Simulation summary

* monoclinic BiRuS (bismuth ruthenium sulfide) [P2₁/c]: DFT-r2SCAN electron effective mass along b 0.35 m₀, electron effective mass at 8° from the a axis 0.60 m₀, electron effective mass at 8° from the normal to the ab plane 0.77 m₀
* tetragonal intermetallic Ca₄LaGa₅ [P4/mmm]: DFT-r2SCAN width of the hyperbolic frequency range 0.00 eV, avg. Im ε_inter for λ from 800 to 2500 nm 26
* tetragonal intermetallic Ti₄CoCu [P4/mmm]: DFT-r2SCAN absorption cross section per particle volume (C_abs/V) for a small sphere immersed in water, 400 to 700 nm 14 μm²/μm³, absorption cross section per particle volume (C_abs/V) for a small sphere immersed in water, 700 to 1350 nm 4.0 μm²/μm³
* monoclinic Am₅Ta₂O₁₂ (americium tantalum oxide) [C2/m]: DFT-HSE06 calculated energy gap for one spin direction 4.65 eV
* trigonal As1 O8 Rb1 V2 [P3̄]: DFT-r2SCAN first-neighbor distance r(V–O) 1.61 Å, first-neighbor distance r(As–O) 1.82 Å, first-neighbor distance r(Rb–O) 3.05 Å
* tetragonal Hf₂NiSi₂ (hafnium nickel silicide) [P4/mbm]: DFT-r2SCAN dNN(Si–Si) 2.35 Å, first-neighbor distance r(Ni–Si) 2.41 Å, first-neighbor distance r(Hf–Si) 2.64 Å
* orthorhombic Sc₂HfRu₃Si₃ (scandium hafnium ruthenium silicide) [Amm2]: DFT-r2SCAN resistivity × MFP, worst axis 91.4 ×10⁻¹⁶ Ω m², spin polarization of the current 17 %
* Cs2VO4H [Cmc21]: r2SCAN shifted to the HSE06 gap absorption threshold for vertical transitions at α = 1 μm⁻¹ 5.28 eV, calculated absorption edge offset above Eg 0.04 eV, absorption threshold for vertical transitions at α = 10 μm⁻¹ 5.38 eV, absorption coefficient at 589 nm from direct transitions 0.00 per μm, ideal solar cell efficiency for a 0.5 μm thick absorber with direct absorption only 0.0 %
* tetragonal intermetallic Sr₄Ca₄Mg [I4/mmm]: DFT-r2SCAN width of the hyperbolic frequency range 0.00 eV, avg. Im ε_inter for λ from 800 to 2500 nm 23
* orthorhombic intermetallic Ti₆MoNi₅ [Immm]: DFT-r2SCAN first-neighbor distance r(Ti–Ni) 2.52 Å, first-neighbor distance r(Ti–Mo) 2.63 Å
* orthorhombic B1 C5 Cl2 Mn1 O5 [Fdd2]: r2SCAN+U+rVV10 2p orbital population per O atom (occupied states) 4.4, mean energy of the filled oxygen 2p states measured from the valence band edge -5.50 eV, 3p orbital population per Cl atom (occupied states) 5.2, mean energy of the filled chlorine 3p states measured from the valence band edge -2.42 eV
* tetragonal Br4 Gd1 La3 O4 [P4mm]: DFT-r2SCAN E_f -3.25 eV atom⁻¹